Computed values

DFT-PBEsol gives In5GaAl4As2Sb8 [C2] a V/N of 30 Å³ per atom.